Calculated properties

GaAs, C interstitial defect, charge-neutral, N↑ − N↓ = 2 | PBEsol (remark: its small supercell probably lowers the symmetry; from a small supercell, whose images affect the defect strongly) | on-site force constant of C (softest direction) 2.1 eV/Å² | on-site force constant of C (intermediate direction) 19.2 eV/Å² | on-site force constant of C (stiffest direction) 24.1 eV/Å²